Calculated properties

With LDA, we obtain for ordered TlCl0.5I0.5 (space group R-3m) a formation energy of -0.90 eV per atom.